Calculated properties

| crystal | symmetry | theory | remark | excess enthalpy over a mechanical mixture of P-62m GdNiAl and P-62m GdNiGa [meV per atom] |
|---|---|---|---|---|
| Gd3Ni3Al2Ga | Amm2 | r²SCAN | doubtful: it includes the strain energy of another functional's geometry | -2.868 |